{"formula": "O_i near the a-HfO2/a-SiO2 interface", "case": "d = 5.3 Å from interface 1 into a-HfO2, bonding: 2 O (q = +2), 3 Hf (q = -2)", "xc": "HSE06 hybrid DFT", "remark": "one site in one model; a metastable level; this method missed its lab check; includes rebonding", "mass-weighted displacement ΔQ between the charge states (+2/+1) [amu^½ Å]": 19.9}
{"formula": "gas-phase formation of CoHCl and SiH3SiH2Cl from CoCl2 and Si2H6 via ligand exchange", "xc": "PBE0-D3(BJ)//ωB97X-D3(BJ)", "remark": "not checked against measurements", "reaction enthalpy at 298 K [kJ/mol]": 68.2}
{"formula": "diffusion of the pair of substitutional W and a vacancy on Ni sites along the (011) twin boundary in MnP-type NiSi", "xc": "DFT (PBEsol)", "remark": "not checked against measurements", "segregation energy from the same defect in bulk NiSi (negative if bound) [eV]": -0.52}
{"formula": "unmodified AlN (10-10) surface", "case": "ordered monolayer of the amine C4H11N (R-NH2 → RNH2*, R = butyl), molecules packed at 2.59 per nm², 2 to a cell", "xc": "optB88-vdW on rev-vdW-DF2 geometries", "remark": "not checked against measurements; protons moved, so the layer isn't quite the equation's product", "reaction energy per molecule (from the uncoated surface and the gas, negative if favourable) [eV]": -3.08}
{"formula": "initially bare ZrN(100) with 4.8 N per nm² removed and 3 Cl put in place of each", "case": "simulation cell with a 0.84 nm² cross-section parallel to the surface", "xc": "RPBE//r²SCAN+rVV10", "remark": "a rebuilt layer, which a real surface needn't reach", "work function [eV]": 4.66, "change in work function from the unmodified surface [eV]": 2.54}
{"formula": "In-Ga-O in the amorphous phase (In:Ga at. ratio 1:5)", "case": "O atom (bonded to 1 In and 2 Ga at 1.89 to 2.18 Å), defect-free, melt-quenched sample 4", "xc": "HSE06 on r²SCAN geometries", "remark": "such values missed their lab check; a learned potential made the glass", "quadrupole coupling C_Q of ¹⁷O [MHz]": 5.27}
{"formula": "amorphous phase of CaMgSi2O6", "case": "reaction Si-O + NH3 → Si-NH2 + H-O of one molecule with one Si-O bond, at one 1.6 Å bond picked as typical, with the attacked Si bonded to 4 O, and the leaving O to 1 Si, 1 Mg and 1 Ca at angles of 118° and 144° to the bond", "xc": "r²SCAN+rVV10", "remark": "barely checked against measurements; a learned potential made the glass; other bonds change too; probably about 0.2 eV too low, to judge by coupled cluster on molecules; the search is unsure in glasses with a metal; includes the molecule's move from another atom, where it may react more easily; leaves out any barrier to the bond's final parting", "activation barrier (from the molecule's lowest state beside the bond) [eV]": 1.49}
{"formula": "amorphous phase of As2Se3", "case": "reaction As-Se + HCl → As-Cl + H-Se of one molecule with one As-Se bond, single typical site, bond length 2.42 Å, target As coordination: 3 Se, leaving Se coordination: 2 As, bond angle at Se: 100°, molecule alongside but not yet reacted", "xc": "r²SCAN+rVV10", "remark": "a learned potential made the glass", "Bader charge of the attacked As [e]": 0.53, "Bader charge of the leaving Se [e]": -0.35, "Bader charge of the molecule's Cl [e]": -0.43, "Bader charge of the transferred H [e]": 0.32}
{"formula": "N2O adsorbed on bare GaN(10-10)", "case": "coverage 1.01 per nm², intact", "xc": "r²SCAN+rVV10", "remark": "not checked against measurements", "adsorption energy (negative if bound) [eV]": -1.14}
{"formula": "gaseous InCl3(py)", "case": "name: trichloro(pyridine)indium", "xc": "binary-encounter-Bethe (BEB) theory on G0W0 levels//ωB97X-D3(BJ)", "remark": "not checked against measurements", "total electron-impact ionization cross section at 12 eV [Å²]": 0.743, "total electron-impact ionization cross section at 15 eV [Å²]": 4.19, "total electron-impact ionization cross section at 20 eV [Å²]": 10.1, "total electron-impact ionization cross section at 30 eV [Å²]": 18.4, "total electron-impact ionization cross section at 50 eV [Å²]": 25.3, "total electron-impact ionization cross section at 70 eV [Å²]": 26.7}
{"formula": "Ru_W with adjacent adsorbed H in monolayer 2H-WSe2 without substrate", "xc": "rev-vdW-DF2", "remark": "the same atoms are lower as another defect; not checked against measurements", "binding energy (positive if they attract) (between neutral defects) [eV]": 1.29}
{"formula": "gas-phase ion-pair formation e⁻ + Mo(CO)5(NMe3) → Mo(CO)4(NMe3)⁻ + CO⁺ + e⁻", "xc": "PBE0-D3(BJ)//ωB97X-D3(BJ)", "remark": "not checked against measurements", "thermochemical threshold energy at 0 K [eV]": 14.41}
{"formula": "cleavage of the Si–O bond in the Ga silicate model cluster Si(OH)3-OGa(OH)2(H2O) by aqueous HF2⁻", "case": "3 extra explicit H2O, [etchant] = 1 M, second alternative to the lowest path found, associative", "xc": "PBE0-D3(BJ)/SMD//B3LYP-D4", "remark": "this method missed its lab check; the metal has fewer neighbors than in many solids, so may react far more easily than its film; the metal may hold too few waters; forms with a further bridge, which can be much lower, were left out", "Gibbs energy barrier at 25 °C (largest rise from the reactants or any minimum reached first) [kJ/mol]": 56.8}
{"formula": "zinc-blende CdTe", "sg": "F-43m", "case": "vacancy of Cd, net spin 0 μB at charge 0 and 1 μB at charge -1", "xc": "DD-r²SCAN", "remark": "one charge is never the lowest (negative U); one vibration describes it poorly; from an extrapolated curve; such barriers missed their lab check, and real ones can be far lower", "Marcus capture barrier (electron capture at charge 0) [eV]": 0.00, "classical capture barrier from the configuration-coordinate curves (hole capture at charge -1) [eV]": 0.26, "Marcus capture barrier (hole capture at charge -1) [eV]": 0.09}
{"formula": "cubic CaF2", "case": "pair made of Na incorporated on the Ca sublattice and a H interstitial defect, lowest-energy structure taken separately for each charge", "xc": "DD-r²SCAN", "remark": "the supercell may bias an open shell's anisotropy; not checked against measurements", "lowest principal value of the elastic dipole (positive if it expands the crystal) (charge +1, Fermi level at the valence band top) [eV]": -2.1, "middle principal value of the elastic dipole (positive if it expands the crystal) (charge +1, Fermi level at the valence band top) [eV]": 4.4, "highest principal value of the elastic dipole (positive if it expands the crystal) (charge +1, Fermi level at the valence band top) [eV]": 8.3}
{"formula": "dissociation of adsorbed N2H4 into 2 adsorbed NH2 on Ru(10-15) with 5.9 preadsorbed C2H5 per nm²", "case": "1.35 nm² of surface per periodic cell", "xc": "r²SCAN+rVV10//rev-vdW-DF2", "remark": "not checked against measurements; the layer has a lower arrangement that the search missed; the search may have missed a lower arrangement of the layer", "reaction energy (each species adsorbed separately) [eV]": -2.40}
{"formula": "beta-Ga2O3", "case": "pair made of Li incorporated on the Ga sublattice and S incorporated on the O sublattice, charge +1, spin 1/2, on the Ga site with 4 O at a mean 1.84 Å and the O site with 3 Ga at a mean 1.91 Å, about C1 symmetry, nucleus: Ga with 5 O at 1.93 to 2.07 Å and 1 S at 2.38 Å, 2.38 Å from the atom with the most spin", "xc": "HSE06 hybrid DFT", "remark": "this charge is never the stable one", "net spin on the atom (in its Voronoi cell) [electrons]": -0.003, "net s spin on the atom (in its PAW sphere) [electrons]": -0.003, "net p spin on the atom (in its PAW sphere) [electrons]": -0.004}
{"formula": "an O vacancy near the interface of SiO2 on Si(001)", "case": "3.1 Å into the amorphous SiO2 from interface 2, at a site bonded to 2 Si", "xc": "HSE06 hybrid DFT", "remark": "one site in one model; one charge is only metastable; the carrier is trapped on other atoms nearby; its rebonding leaves an atom further out short of a bond; the defect moves or rebonds away from this site; not converged with the cell's size; this method missed its lab check", "transition level above valence band of Si (+2/+1) [eV]": -0.45, "transition level below conduction band of Si (+2/+1) [eV]": 1.58, "transition level above valence band of amorphous SiO2 (+2/+1) [eV]": 3.35, "transition level below conduction band of amorphous SiO2 (+2/+1) [eV]": 4.12}
{"formula": "amorphous indium gallium zinc oxide with an atomic ratio of In:Ga:Zn = 1:1:4", "case": "O atom (bonded to 2 In and 2 Zn; 2.74 Å from the defect) at interstitial H (charge -1; as H on metal; nearest metals In at 1.8 Å, In at 2.1 Å, Zn at 2.2 Å, Zn at 2.4 Å and Zn at 3.2 Å)", "xc": "r2SCAN meta-GGA", "remark": "not checked against measurements; a learned potential made the glass; usually not the lowest form at this charge; without the cell's charged background, about 0.2 eV higher per unit of positive charge; with the core hole its sign may differ", "initial-state O 1s binding-energy shift (relative to its element's mean in the defect-free film) [eV]": 0.31, "initial-state O 1s binding-energy shift (relative to the same atom without the defect) [eV]": -0.49}
{"formula": "amorphous Si3N4 with 4.3 NH2 and 4.3 NH per nm²", "case": "etch step (*N)3Si(NH2) + HCl(g) → (*N)3SiCl + NH3(g) (HCl replacing NH2), at the Si that starts bonded to N at 1.73, N at 1.73, N at 1.79 and N at 1.79 Å, whose 1.73 Å bond breaks, 1.16 nm² cell", "xc": "RPBE//r²SCAN+rVV10", "remark": "r2SCAN+rVV10 missed its lab check on barriers; a higher saddle may lie on the way; a proton is already shared or passed in the adsorbed state; its edge-sharing tetrahedra may be unusually reactive; one patch of a glass that a learned potential made; one site of one small amorphous model; the saddle covers only a later part of the step; the surface is metastable, as it has a lower form", "activation barrier (from the adsorbed state) [eV]": 1.12}
{"formula": "amorphous In-Zn oxide (In:Zn = 5:1)", "case": "O atom (bonded to 1 In and 3 Zn; 2.78 Å from the defect) at interstitial H (charge +1; as a hydroxyl; nearest metals In at 2.7 Å, Zn at 2.7 Å, In at 2.8 Å, In at 2.9 Å and In at 3.2 Å)", "xc": "r2SCAN meta-GGA", "remark": "such values missed their lab check; a learned potential made the glass; includes a lasting rearrangement of the glass", "quadrupole coupling C_Q of ¹⁷O [MHz]": 3.20, "field-gradient asymmetry η": 0.51}
{"formula": "a free-standing (101) film of 8 cation layers cut from polar orthorhombic (Pca21) ZrO2", "case": "polar axis c, at -1.5% biaxial strain, with 1 × (OH⁻ added on the positive face and H⁺ added on the negative face) per 36 Å² cell", "xc": "PBEsol on r²SCAN+rVV10 geometries", "remark": "not checked against measurements; the bare film is only metastable", "energy change from the bare film (per pair of charges put on the faces, taking up H2O, negative if favorable) [eV]": -3.278}
{"formula": "Li_W substitutional defect in amorphous WSi2", "case": "averaged over sites", "xc": "r2SCAN meta-GGA", "remark": "not checked against measurements; a learned potential made the glass; some hops don't start from their lowest state; sites were chosen for an easy hop of the host's atom", "binding energy to a neighbouring W vacancy (positive if they attract) [eV]": 0.20, "barrier to hop into a neighbouring W vacancy [eV]": 0.59, "activation energy of the vacancy hop relative to W's own (barrier difference less binding) [eV]": -2.20}
{"formula": "monoclinic HfO2", "sg": "P21/c", "case": "pair made of Sr incorporated on the Hf sublattice and the O vacancy, 3-fold Hf-coordinated O site, mean distance 2.08 Å, total magnetic moment 0 μB for q = 0 and 1 μB for q = -1", "xc": "HSE06 hybrid DFT", "remark": "the host also self-traps holes; such barriers missed their lab check, and real ones can be far lower", "classical capture barrier from the configuration-coordinate curves (hole capture at charge -1) [eV]": 2.46, "Marcus capture barrier (hole capture at charge -1) [eV]": 1.73}
{"formula": "AlH(CH3)2(ads) → Al(CH3)2(ads) + H(ads) on Al-terminated RuAl(100), acac-precovered at 2.5 nm⁻²", "case": "1.61 nm² cell, acac: acetylacetonate", "xc": "r²SCAN+rVV10//rev-vdW-DF2", "remark": "this method puts whole depositions too far uphill", "reaction energy (each species adsorbed separately) [eV]": 0.29}
{"formula": "In-Ga-O in the amorphous phase (In:Ga at. ratio 1:1)", "case": "O atom (bonded to 3 In and 1 Ga; 3.83 Å from the defect) at two interstitial H from a split H2 (charge 0; as one H on metal and a hydroxyl; the metals nearest to either H are In at 1.8 Å, Ga at 2.3 Å, In at 2.7 Å, In at 2.7 Å and In at 2.8 Å)", "xc": "r2SCAN meta-GGA", "remark": "such values missed their lab check; a learned potential made the glass", "quadrupole coupling C_Q of ¹⁷O [MHz]": -2.55, "field-gradient asymmetry η": 0.76}
{"formula": "1L In2SSe2 (α-In2Se3 prototype, bottom→top S-In-Se-In-Se)", "case": "vs. polar structure (tetrahedral metal below), oppositely polarized structure, lattice relaxed separately", "xc": "r²SCAN+rVV10", "remark": "not checked against measurements", "energy relative to the polar form [meV per 5-atom cell]": 6.78}
{"formula": "the reaction SiH3Cl* → SiH2Cl* + H* on Si-terminated tetragonal MoSi2(112) precovered with 4.0 PF3 per nm²", "case": "1.24 nm² cell", "xc": "r²SCAN+rVV10//rev-vdW-DF2", "remark": "the same calculation in rev-vdW-DF2 missed its lab check on clean surfaces' barriers; an adsorbed state may be short-lived; the layer has a lower arrangement that the search missed; the search may have missed a lower arrangement of the layer", "activation barrier from the adsorbed reactant [eV]": 0.43}
{"formula": "borosilicate glass with an atomic ratio B:Si = 4:15 (modeled as Si30B8O72)", "case": "one NH3 molecule, at rest in the lowest-energy site of one cell, centered 2.19 Å from the nearest atom of the pristine glass, shortest contact N–B 1.67 Å", "xc": "r²SCAN+rVV10", "remark": "the glass is a bond-switching model", "harmonic wavenumber of the guest with the glass held still (7th highest mode) [cm-1]": 860, "harmonic wavenumber of the guest with the glass held still (8th highest mode) [cm-1]": 840, "harmonic wavenumber of the guest with the glass held still (9th highest mode) [cm-1]": 450, "harmonic wavenumber of the guest with the glass held still (10th highest mode) [cm-1]": 270, "harmonic wavenumber of the guest with the glass held still (11th highest mode) [cm-1]": 250, "harmonic wavenumber of the guest with the glass held still (12th highest mode) [cm-1]": 210}
{"formula": "fluorinated wurtzite ZnO(10-10), with 11.9 F per nm²", "case": "surface F atom (bonded to 3 Zn; 1.8 Å below the adsorbate-free surface's top heavy atom) beside reacted ClF3 (split into ClF2 (on O and Zn) and F (on Zn)), coverage 0.75 per nm²", "xc": "r²SCAN ΔSCF on r²SCAN+rVV10 geometries", "remark": "its lab check passed, but had no case like this; the surface is metastable, as it has a lower form; other products may be lower", "core-level F 1s binding energy (from the vacuum level of the adsorbate-free surface, calibrated to one measured line) [eV]": 691.72}
{"formula": "intermediate in the aqueous cleavage of the Si-O bond of Si(CH3)2-O in the ring Si(CH3)2O(SiH2O) (a cluster model of a low-k organosilicate) by HF", "case": "3 further explicit waters, etchant at 1 mol/L, associative path; at this point: adduct", "xc": "B3LYP-D4/C-PCM", "remark": "a structure keeps a stray imaginary mode", "Si-O distance (bond to the leaving group) [Å]": 1.764, "Si-F distance (new bond) [Å]": 1.766, "angle between the new bond and the bond to the leaving group [degrees]": 88}
{"formula": "Si-N bond breaking by H2O (NH3-assisted, aqueous, Si3N4 cluster model Si(NH2)(OH)2-NHSiH3)", "case": "associative pathway, 3 additional explicit waters, etchant concentration 1 mol/L", "xc": "ωB97M-V/SMD//B3LYP-D4", "remark": "this method missed its lab check; ωB97M-V's Si-N barriers are far below those from measured etch rates", "Gibbs energy barrier at 25 °C (largest rise from the reactants or any minimum reached first) [kJ/mol]": 49.5, "log10 of the Eyring rate per bond in s⁻¹ (25 °C, 1 mol/L of etchant)": 4.1, "log10 of the second-order Eyring rate constant per bond in L mol⁻¹ s⁻¹ (25 °C, dilute limit)": 4.1}